Simulation summary

* Ta3Nb3Sn2 [Pmm2]: r2SCAN states at Fermi level with spin-orbit coupling 1.09 per eV per atom
* Ba2Au3GaGe4 [P-4m2]: r2SCAN states at Fermi level with spin-orbit coupling 0.38 per eV per atom
* IrMoNb2 [P4/mmm, tetragonal]: r2SCAN states at Fermi level with spin-orbit coupling 0.68 per eV per atom
* C2HfSe2Ti3 [P3m1, trigonal]: r2SCAN states at Fermi level with spin-orbit coupling 0.22 per eV per atom
* FePtRhZn [F-43m, cubic]: r2SCAN states at Fermi level with spin-orbit coupling 0.65 per eV per atom, cohesive energy with spin-orbit coupling 4.54 eV/atom
* CeGaPt2Si [P4/nmm, tetragonal]: r2SCAN states at Fermi level with spin-orbit coupling 0.65 per eV per atom
* PPtSc [P-62m, hexagonal]: r2SCAN states at Fermi level with spin-orbit coupling 0.16 per eV per atom, cohesive energy with spin-orbit coupling 5.50 eV/atom
* IrMnRhTi [F-43m, cubic]: r2SCAN states at Fermi level with spin-orbit coupling 0.19 per eV per atom, cohesive energy with spin-orbit coupling 5.65 eV/atom
* AlAu4Sn [C2/m, monoclinic]: r2SCAN states at Fermi level with spin-orbit coupling 0.28 per eV per atom
* In2Ni9W [P4/mmm, tetragonal]: r2SCAN states at Fermi level with spin-orbit coupling 0.25 per eV per atom
* Ca3Ni6PdPt2 [R-3m, rhombohedral]: r2SCAN states at Fermi level with spin-orbit coupling 0.60 per eV per atom
* Ni7SbSi2 [I4/mmm, tetragonal]: r2SCAN states at Fermi level with spin-orbit coupling 0.48 per eV per atom
* AlScSn [Cmcm, orthorhombic]: r2SCAN states at Fermi level with spin-orbit coupling 0.38 per eV per atom
* Cd2F9Fr3Na [P-3m1, trigonal]: r2SCAN states at Fermi level with spin-orbit coupling 0.41 per eV per atom
* Sr2Ni3IrSn4 [P-4m2]: r2SCAN states at Fermi level with spin-orbit coupling 0.47 per eV per atom
* Fe8MnTa3 [R3m, rhombohedral]: r2SCAN states at Fermi level with spin-orbit coupling 0.58 per eV per atom, cohesive energy with spin-orbit coupling 5.32 eV/atom
* CoPt3 [P4/mmm, tetragonal]: r2SCAN states at Fermi level with spin-orbit coupling 0.81 per eV per atom, cohesive energy with spin-orbit coupling 5.12 eV/atom
* Ag6AuZn5 [Immm, orthorhombic]: r2SCAN states at Fermi level with spin-orbit coupling 0.27 per eV per atom
* IrPd [Pmmn, orthorhombic]: r2SCAN states at Fermi level with spin-orbit coupling 1.09 per eV per atom
* La2Pd4AuSn3 [P-4m2]: r2SCAN states at Fermi level with spin-orbit coupling 0.60 per eV per atom
* AgHfZn [P-6m2, hexagonal]: r2SCAN states at Fermi level with spin-orbit coupling 0.53 per eV per atom
* Cu2Hf3Ru [P4/mmm, tetragonal]: r2SCAN states at Fermi level with spin-orbit coupling 0.61 per eV per atom, cohesive energy with spin-orbit coupling 5.68 eV/atom
* Ca2MgAu2Al3 [Cm]: r2SCAN states at Fermi level with spin-orbit coupling 0.39 per eV per atom
* As7Ni12Yb2 [P-6, hexagonal]: r2SCAN states at Fermi level with spin-orbit coupling 0.91 per eV per atom